DFT results

MnF4 in I41md; PBE; net spin moment 0.6 Bohr magnetons per atom
LiZr$_{3}$Sb$_{5}$ in P6$_{3}$/mcm, #193; r²SCAN; net spin moment 0.0 Bohr magnetons per atom
RbBBrF$_{3}$ in Pmn2$_{1}$, #31; r2SCAN+rVV10; net spin moment 0.0 Bohr magnetons per atom
ordered Np$_{2}$Se$_{3.5}$S$_{1.5}$ in Pm, #6; r²SCAN (remark: the magnetic order is undecided); net spin moment 1.0 Bohr magnetons per atom
Ac2HAsO2 in Imm2; r²SCAN; net spin moment 0.0 Bohr magnetons per atom
Zr$_{2}$CoP in P2$_{1}$/m, #11; r²SCAN; net spin moment 0.0 Bohr magnetons per atom
Co$_{3}$InN in Pm$\bar{3}$m, #221; PBE; net spin moment 0.6 Bohr magnetons per atom
potassium sodium hexafluorosilicate in F$\bar{4}$3m, #216; PBE; net spin moment 0.0 Bohr magnetons per atom
KLaAuSb in F$\bar{4}$3m, #216; r2SCAN+rVV10; net spin moment 0.0 Bohr magnetons per atom
LiCd$_{2}$AlS$_{4}$ in I$\bar{4}$, #82; HSEsol; net spin moment 0.0 Bohr magnetons per atom
K$_{3}$Fe$_{8}$F$_{24}$ in C2, #5; r2SCAN+U+rVV10 (remark: the magnetic order is undecided); net spin moment 0.2 Bohr magnetons per atom
RbH2PO4 in P21/c; r²SCAN; net spin moment 0.0 Bohr magnetons per atom
EuMo$_{2}$Si$_{2}$B$_{4}$ in Immm, #71; PBE; net spin moment 0.7 Bohr magnetons per atom
LiAgF$_{4}$ in C2/c, #15; r²SCAN; net spin moment 0.0 Bohr magnetons per atom
NH4NiCl3 in P63; r²SCAN; net spin moment 0.0 Bohr magnetons per atom
tetragonal BaTiO3 in P4mm; r2SCAN+rVV10; net spin moment 0.0 Bohr magnetons per atom
UAsP in P4/nmm, #129; r²SCAN; net spin moment 0.0 Bohr magnetons per atom
RbVMoCl$_{6}$ in P3m1, #156; r2SCAN+U; net spin moment 0.7 Bohr magnetons per atom
LuCr2VS6 in R-3; r2SCAN+rVV10; net spin moment 0.8 Bohr magnetons per atom
URuB in Pnma, #62; r²SCAN; net spin moment 0.0 Bohr magnetons per atom
AcIn$_{3}$ in Pm$\bar{3}$m, #221; r²SCAN; net spin moment 0.0 Bohr magnetons per atom
CoFeVO5 in P-1; r2SCAN+U; net spin moment 0.4 Bohr magnetons per atom
indium dibromide in I$\bar{4}$, #82; r²SCAN; net spin moment 0.0 Bohr magnetons per atom
yttrium hexaboride in Pm$\bar{3}$m, #221; r²SCAN; net spin moment 0.0 Bohr magnetons per atom